Calculated properties

When trigonal Mg(OH)2(0001) on a cubic TaC(100) substrate is calculated with r2SCAN+rVV10 (remark: an idealized interface; this method failed its lab check), the inverse areal capacitance of the interface with ions free to relax is -5.1 m²/F and the interface contribution to EOT (relaxed ions) is -1.7 Å.